crystal  symmetry  case  theory  remark  principal ⁶⁹Ga hyperfine value (smallest in size) [MHz]  principal ⁶⁹Ga hyperfine value (middle in size) [MHz]  principal ⁶⁹Ga hyperfine value (largest in size) [MHz]
wurtzite GaN  P63mc  Mn on Ga's site next to Sc on Ga's site, charge 0, spin 2, about Cs symmetry, nucleus: Ga with 4 N at 1.93 to 1.96 Å, 3.22 Å from the atom with the most spin, mean of 2 alike  HSE06 hybrid DFT  the isotropic part lacks core polarization  16.9  17.2  21.2
zinc-blende GaP  F-43m  vacancy of P next to interstitial H, charge -1, spin 1/2, about Cs symmetry, nucleus: Ga with 4 P at 2.35 to 2.37 Å, 3.97 Å from the atom with the most spin  HSE06 hybrid DFT  the isotropic part lacks core polarization  131  133  153